Calculated properties

Within DFT-PBEsol, the band of the O-H stretch of weakly hydrogen-bonded OH bonded to Si (2 modes per cell) at the reacting site after the step Al-O-H* + HfCl4 → Al-O-HfCl3* + HCl (earlier: AlMe3 monomer binds at O-H and loses Me as CH4, then H2O replaces the grafted group's Me with OH, releasing CH4 (twice)) on Q³ α-cristobalite SiO2(101) surface (4.9 SiOH nm⁻²) (cell area 1.6 nm²) (remark: not checked against measurements; the product may have lower forms) is found to have an IIR per cell (E ⊥ surface) of 140 km/mol.